SrPbH2O2ClBr (P3m1), uniaxial strain ε = +1.6% along [11-20] by PBEsol -> m_e* 0.46 m0